Relaxed structures from a DFT study of IrF6 adsorbed on Ir(211) precovered with 5.5 H per nm²

They can include metastable forms and reference structures, such as a clean host or a free molecule. Learned potentials proposed many of the starting structures, and made any amorphous part.

A slab (F6H6Ir73, net moment 1.4 μB), relaxed in rev-vdW-DF2 with the first 36 atoms held:
85
Lattice="10.5678 0 0 -2.1136 10.3543 0 0 0 25" pbc="T T F"
Ir 9.511 0.863 6
Ir 7.397 2.589 6
Ir 5.284 4.314 6
Ir 3.17 6.04 6
Ir 1.057 7.766 6
Ir -1.057 9.492 6
Ir 3.523 0 6.788
Ir 1.409 1.726 6.788
Ir -0.705 3.451 6.788
Ir 7.75 5.177 6.788
Ir 5.636 6.903 6.788
Ir 3.523 8.629 6.788
Ir 5.988 0.863 7.575
Ir 3.875 2.589 7.575
Ir 1.761 4.314 7.575
Ir -0.352 6.04 7.575
Ir 8.102 7.766 7.575
Ir 5.988 9.492 7.575
Ir 0 0 8.363
Ir 8.454 1.726 8.363
Ir 6.341 3.451 8.363
Ir 4.227 5.177 8.363
Ir 2.114 6.903 8.363
Ir 0 8.629 8.363
Ir 2.466 0.863 9.151
Ir 0.352 2.589 9.151
Ir 8.806 4.314 9.151
Ir 6.693 6.04 9.151
Ir 4.579 7.766 9.151
Ir 2.466 9.492 9.151
Ir 7.045 0 9.938
Ir 4.932 1.726 9.938
Ir 2.818 3.451 9.938
Ir 0.705 5.177 9.938
Ir -1.409 6.903 9.938
Ir 7.045 8.629 9.938
Ir 9.497 0.844 10.707
Ir 7.384 2.57 10.706
Ir 5.265 4.293 10.713
Ir 3.153 6.017 10.713
Ir 1.042 7.749 10.706
Ir -1.072 9.474 10.707
Ir 1.389 1.701 11.499
Ir 9.854 3.426 11.475
Ir 7.731 5.155 11.452
Ir 5.615 6.877 11.457
Ir 3.505 8.605 11.452
Ir 1.386 10.341 11.475
Ir 6.003 0.871 12.258
Ir 3.867 2.591 12.293
Ir 1.766 4.308 12.293
Ir -0.347 6.056 12.258
Ir 8.107 7.775 12.268
Ir 5.996 9.498 12.268
Ir 8.454 1.741 13.094
Ir 6.348 3.466 13.11
Ir 4.234 5.185 13.117
Ir 2.126 6.913 13.11
Ir 0.015 8.631 13.094
Ir 8.45 10.349 13.073
Ir 2.467 0.837 13.81
Ir 0.326 2.585 13.81
Ir 8.78 4.31 13.765
Ir 6.677 6.019 13.765
Ir 4.562 7.746 13.765
Ir 2.467 9.465 13.765
Ir 4.937 1.663 14.538
Ir 0.642 5.17 14.538
Ir 9.099 6.848 14.547
Ir 6.99 8.562 14.546
Ir 4.89 10.284 14.547
Ir 2.812 3.443 14.606
H 4.424 3.087 15.427
H 2.14 4.951 15.427
H 6.292 1.199 15.619
H -0.083 6.405 15.618
H 8.361 8.087 15.619
H 6.252 9.81 15.619
F 2.029 0.22 15.835
F -0.19 2.032 15.835
F 2.328 2.851 16.685
Ir 1.113 1.364 17.194
F 8.397 10.284 17.582
F 2.374 0.756 18.453
F 0.265 2.478 18.452

A slab (F6H6Ir73), relaxed in rev-vdW-DF2 with the first 36 atoms held:
85
Lattice="10.5678 0 0 -2.1136 10.3543 0 0 0 25" pbc="T T F"
Ir 9.511 0.863 6
Ir 7.397 2.589 6
Ir 5.284 4.314 6
Ir 3.17 6.04 6
Ir 1.057 7.766 6
Ir -1.057 9.492 6
Ir 3.523 0 6.788
Ir 1.409 1.726 6.788
Ir -0.705 3.451 6.788
Ir 7.75 5.177 6.788
Ir 5.636 6.903 6.788
Ir 3.523 8.629 6.788
Ir 5.988 0.863 7.575
Ir 3.875 2.589 7.575
Ir 1.761 4.314 7.575
Ir -0.352 6.04 7.575
Ir 8.102 7.766 7.575
Ir 5.988 9.492 7.575
Ir 0 0 8.363
Ir 8.454 1.726 8.363
Ir 6.341 3.451 8.363
Ir 4.227 5.177 8.363
Ir 2.114 6.903 8.363
Ir 0 8.629 8.363
Ir 2.466 0.863 9.151
Ir 0.352 2.589 9.151
Ir 8.806 4.314 9.151
Ir 6.693 6.04 9.151
Ir 4.579 7.766 9.151
Ir 2.466 9.492 9.151
Ir 7.045 0 9.938
Ir 4.932 1.726 9.938
Ir 2.818 3.451 9.938
Ir 0.705 5.177 9.938
Ir -1.409 6.903 9.938
Ir 7.045 8.629 9.938
Ir 9.495 0.838 10.707
Ir 7.378 2.569 10.707
Ir 5.267 4.296 10.716
Ir 3.154 6.024 10.713
Ir 1.039 7.75 10.705
Ir -1.079 9.464 10.71
Ir 1.388 1.701 11.46
Ir 9.845 3.43 11.455
Ir 7.726 5.157 11.462
Ir 5.599 6.888 11.503
Ir 3.508 8.605 11.468
Ir 1.39 10.341 11.452
Ir 6.001 0.872 12.281
Ir 3.878 2.599 12.277
Ir 1.765 4.325 12.265
Ir -0.335 6.052 12.255
Ir 8.093 7.785 12.304
Ir 5.994 9.496 12.294
Ir 0.003 0.012 13.12
Ir 8.463 1.727 13.082
Ir 4.245 5.206 13.138
Ir 2.112 6.92 13.096
Ir 0.018 8.644 13.109
Ir 6.375 3.479 13.173
Ir 2.43 0.839 13.769
Ir 0.332 2.566 13.766
Ir 8.815 4.29 13.769
Ir 6.725 6.037 13.786
Ir 4.577 7.794 13.792
Ir 2.432 9.512 13.756
Ir 4.839 1.662 14.534
Ir 0.646 5.114 14.543
Ir 9.163 6.824 14.538
Ir 4.896 10.334 14.547
Ir 2.737 3.391 14.568
Ir 7.088 8.585 14.595
H 6.048 2.982 14.841
H 3.899 4.775 14.804
H 8.665 8.199 15.472
H -0.057 6.369 15.633
H 3.896 2.676 15.711
H 1.867 4.476 15.704
F 4.061 7.803 15.822
F 7.537 0.828 16.3
F 6.597 8.612 16.665
Ir 4.736 9.363 17.06
F 2.967 10.113 17.234
F 4.305 7.908 18.163
F 5.321 10.316 18.566

A slab (F6H6Ir73, net moment 1.3 μB), relaxed in rev-vdW-DF2 with the first 36 atoms held:
85
Lattice="10.5678 0 0 -2.1136 10.3543 0 0 0 25" pbc="T T F"
Ir 9.511 0.863 6
Ir 7.397 2.589 6
Ir 5.284 4.314 6
Ir 3.17 6.04 6
Ir 1.057 7.766 6
Ir -1.057 9.492 6
Ir 3.523 0 6.788
Ir 1.409 1.726 6.788
Ir -0.705 3.451 6.788
Ir 7.75 5.177 6.788
Ir 5.636 6.903 6.788
Ir 3.523 8.629 6.788
Ir 5.988 0.863 7.575
Ir 3.875 2.589 7.575
Ir 1.761 4.314 7.575
Ir -0.352 6.04 7.575
Ir 8.102 7.766 7.575
Ir 5.988 9.492 7.575
Ir 0 0 8.363
Ir 8.454 1.726 8.363
Ir 6.341 3.451 8.363
Ir 4.227 5.177 8.363
Ir 2.114 6.903 8.363
Ir 0 8.629 8.363
Ir 2.466 0.863 9.151
Ir 0.352 2.589 9.151
Ir 8.806 4.314 9.151
Ir 6.693 6.04 9.151
Ir 4.579 7.766 9.151
Ir 2.466 9.492 9.151
Ir 7.045 0 9.938
Ir 4.932 1.726 9.938
Ir 2.818 3.451 9.938
Ir 0.705 5.177 9.938
Ir -1.409 6.903 9.938
Ir 7.045 8.629 9.938
Ir 9.497 0.845 10.707
Ir 7.383 2.569 10.705
Ir 5.265 4.292 10.708
Ir 3.152 6.018 10.713
Ir 1.041 7.747 10.713
Ir -1.071 9.476 10.706
Ir 1.387 1.703 11.499
Ir 9.852 3.426 11.474
Ir 7.731 5.157 11.451
Ir 5.613 6.879 11.454
Ir 3.5 8.599 11.459
Ir 1.384 10.343 11.477
Ir 6.003 0.869 12.255
Ir 3.868 2.596 12.297
Ir 1.765 4.312 12.29
Ir -0.348 6.052 12.272
Ir 8.107 7.779 12.262
Ir 5.996 9.5 12.268
Ir 8.454 1.74 13.091
Ir 6.344 3.468 13.107
Ir 4.244 5.183 13.116
Ir 0.01 8.643 13.105
Ir 8.453 10.346 13.074
Ir 2.142 6.921 13.154
Ir 2.469 0.849 13.814
Ir 0.32 2.591 13.808
Ir 8.769 4.306 13.763
Ir 6.676 6.019 13.763
Ir 4.581 7.756 13.769
Ir 2.469 9.481 13.768
Ir 4.949 1.661 14.536
Ir 0.624 5.15 14.532
Ir 9.073 6.852 14.546
Ir 6.995 8.568 14.545
Ir 4.897 10.294 14.549
Ir 2.812 3.44 14.569
H 1.861 6.418 14.839
H 4.389 3.056 15.437
H 6.296 1.211 15.626
H 8.358 8.084 15.635
H 6.269 9.824 15.613
H -0.233 6.276 15.662
F -0.216 2.035 15.835
F 2.082 0.374 15.888
F 2.217 3.182 16.605
Ir 1.156 1.573 17.203
F 0.112 0.077 17.701
F 0.258 2.71 18.407
F 2.496 1.152 18.454

A slab (F6H6Ir73), relaxed in rev-vdW-DF2 with the first 36 atoms held:
85
Lattice="10.5678 0 0 -2.1136 10.3543 0 0 0 25" pbc="T T F"
Ir 9.511 0.863 6
Ir 7.397 2.589 6
Ir 5.284 4.314 6
Ir 3.17 6.04 6
Ir 1.057 7.766 6
Ir -1.057 9.492 6
Ir 3.523 0 6.788
Ir 1.409 1.726 6.788
Ir -0.705 3.451 6.788
Ir 7.75 5.177 6.788
Ir 5.636 6.903 6.788
Ir 3.523 8.629 6.788
Ir 5.988 0.863 7.575
Ir 3.875 2.589 7.575
Ir 1.761 4.314 7.575
Ir -0.352 6.04 7.575
Ir 8.102 7.766 7.575
Ir 5.988 9.492 7.575
Ir 0 0 8.363
Ir 8.454 1.726 8.363
Ir 6.341 3.451 8.363
Ir 4.227 5.177 8.363
Ir 2.114 6.903 8.363
Ir 0 8.629 8.363
Ir 2.466 0.863 9.151
Ir 0.352 2.589 9.151
Ir 8.806 4.314 9.151
Ir 6.693 6.04 9.151
Ir 4.579 7.766 9.151
Ir 2.466 9.492 9.151
Ir 7.045 0 9.938
Ir 4.932 1.726 9.938
Ir 2.818 3.451 9.938
Ir 0.705 5.177 9.938
Ir -1.409 6.903 9.938
Ir 7.045 8.629 9.938
Ir 9.494 0.84 10.709
Ir 7.374 2.57 10.706
Ir 5.262 4.296 10.713
Ir 3.155 6.016 10.712
Ir 1.039 7.75 10.707
Ir -1.075 9.473 10.711
Ir 1.388 1.704 11.463
Ir 9.846 3.43 11.451
Ir 7.731 5.158 11.46
Ir 5.602 6.892 11.501
Ir 3.51 8.594 11.47
Ir 1.399 10.337 11.452
Ir 6.002 0.863 12.288
Ir 3.901 2.589 12.308
Ir 1.768 4.323 12.266
Ir -0.336 6.043 12.266
Ir 8.113 7.774 12.277
Ir 6 9.498 12.278
Ir 8.456 1.744 13.078
Ir 6.34 3.45 13.128
Ir 4.244 5.184 13.109
Ir 2.127 6.929 13.127
Ir 0.009 8.648 13.113
Ir 0.024 0.032 13.163
Ir 2.449 9.505 13.74
Ir 2.461 0.857 13.77
Ir 0.324 2.593 13.768
Ir 8.788 4.286 13.766
Ir 6.692 5.993 13.775
Ir 4.594 7.781 13.814
Ir 7.048 0.005 14.54
Ir 2.749 3.396 14.548
Ir 9.107 6.799 14.545
Ir 7.053 8.528 14.537
Ir 4.87 1.681 14.589
Ir 0.658 5.115 14.57
H 1.811 6.534 14.79
H 8.073 10.005 14.833
H 4.148 3.068 15.557
H 1.921 4.489 15.703
H -0.226 6.218 15.7
H 8.327 7.922 15.678
F 4.007 7.909 15.838
F 7.943 0.618 16.271
F 4.833 0.713 16.471
Ir 4.279 9.73 16.964
F 5.768 8.649 17.482
F 2.907 8.795 17.837
F 6.543 0.643 18.339

A slab (F6H6Ir73), relaxed in rev-vdW-DF2 with the first 36 atoms held:
85
Lattice="10.5678 0 0 -2.1136 10.3543 0 0 0 25" pbc="T T F"
Ir 9.511 0.863 6
Ir 7.397 2.589 6
Ir 5.284 4.314 6
Ir 3.17 6.04 6
Ir 1.057 7.766 6
Ir -1.057 9.492 6
Ir 3.523 0 6.788
Ir 1.409 1.726 6.788
Ir -0.705 3.451 6.788
Ir 7.75 5.177 6.788
Ir 5.636 6.903 6.788
Ir 3.523 8.629 6.788
Ir 5.988 0.863 7.575
Ir 3.875 2.589 7.575
Ir 1.761 4.314 7.575
Ir -0.352 6.04 7.575
Ir 8.102 7.766 7.575
Ir 5.988 9.492 7.575
Ir 0 0 8.363
Ir 8.454 1.726 8.363
Ir 6.341 3.451 8.363
Ir 4.227 5.177 8.363
Ir 2.114 6.903 8.363
Ir 0 8.629 8.363
Ir 2.466 0.863 9.151
Ir 0.352 2.589 9.151
Ir 8.806 4.314 9.151
Ir 6.693 6.04 9.151
Ir 4.579 7.766 9.151
Ir 2.466 9.492 9.151
Ir 7.045 0 9.938
Ir 4.932 1.726 9.938
Ir 2.818 3.451 9.938
Ir 0.705 5.177 9.938
Ir -1.409 6.903 9.938
Ir 7.045 8.629 9.938
Ir 9.499 0.842 10.7
Ir 7.375 2.574 10.698
Ir 5.261 4.294 10.723
Ir 3.155 6.019 10.709
Ir 1.038 7.747 10.707
Ir -1.079 9.466 10.718
Ir 9.846 3.435 11.446
Ir 1.388 1.699 11.465
Ir 7.722 5.157 11.467
Ir 5.601 6.892 11.502
Ir 3.512 8.603 11.46
Ir 1.393 10.337 11.453
Ir 5.99 0.872 12.271
Ir 3.899 2.584 12.327
Ir 1.772 4.327 12.257
Ir -0.339 6.051 12.256
Ir 8.093 7.785 12.32
Ir 6.005 9.493 12.266
Ir 8.473 1.752 13.051
Ir 4.23 5.191 13.113
Ir 2.116 6.916 13.093
Ir 0.013 8.64 13.118
Ir 0.014 0.031 13.167
Ir 6.363 3.467 13.18
Ir 2.437 9.496 13.736
Ir 2.453 0.845 13.775
Ir 0.332 2.596 13.766
Ir 8.813 4.298 13.766
Ir 6.694 6.018 13.785
Ir 4.574 7.777 13.795
Ir 7.051 0.011 14.477
Ir 0.669 5.125 14.543
Ir 9.144 6.803 14.55
Ir 4.858 1.65 14.618
Ir 2.726 3.408 14.552
Ir 7.035 8.544 14.609
H 6.119 2.971 14.842
H 8.066 10.044 14.833
H 4.013 2.894 15.642
H 2.034 4.649 15.637
H -0.071 6.377 15.632
H 8.427 7.975 15.639
F 3.973 7.975 15.805
F 7.923 0.809 16.13
F 5.01 0.607 16.646
F 6.218 8.665 16.849
Ir 4.519 9.722 16.922
F 3.43 8.647 18.013
F 6.989 0.518 18.367
